Calculated properties

According to HSE12, InBAsSb (space group P4/mmm, #123) has a calculated band gap of 0.0 eV.
According to r2SCAN, Cu2FeAlO4 (space group P-3m1) (+1% biaxial strain in the (10-10) plane) has a calculated band gap of 0.2 eV.
At the HSE06 level, Cs2UO4 (space group I4/mmm) (+1.5% biaxial strain in the (001) plane) (remark: doubtful: the k-points may have missed a band edge, or a crossing of bands) shows a calculated band gap of 3.8 eV.
At the PBEsol+DMFT level, PtNiSi$_2$ (space group Pmn2$_1$, #31) shows a calculated band gap of 0.0 eV.